## Al$_4$Pt$_3$Ni (No. 146)
DFT-r2SCAN results
shear modulus: 83.9 GPa
Young's modulus: 220 GPa
Poisson ratio: 0.31
density: 11.2 g/cm³
hydrostatic bulk modulus: 194 GPa
universal anisotropy index: 0.03

## Rh$_6$CaSi$_3$As (No. 187)
DFT-r2SCAN results
shear modulus: 87.1 GPa
Young's modulus: 228 GPa
Poisson ratio: 0.31
density: 8.39 g/cm³
hydrostatic bulk modulus: 200 GPa
universal anisotropy index: 0.16

## NbSc$_2$BiO$_8$ (No. 65)
DFT-r2SCAN results
shear modulus: 87.1 GPa
Young's modulus: 226 GPa
Poisson ratio: 0.30
density: 5.82 g/cm³
hydrostatic bulk modulus: 179 GPa
universal anisotropy index: 1.7

## La2Ir3GaAl4 (P-4m2)
DFT-r2SCAN results
shear modulus: 24.3 GPa
Young's modulus: 68.3 GPa
Poisson ratio: 0.41
density: 8.94 g/cm³
hydrostatic bulk modulus: 121 GPa
universal anisotropy index: 1.3